Simulation summary

BaSrPb2O6 in Imm2 | AM05 (remark: doubtful: the cell and its end members may not have kept one structure) | formation energy referenced to the Imma phases of BaPbO3 and SrPbO3 4.594 meV atom⁻¹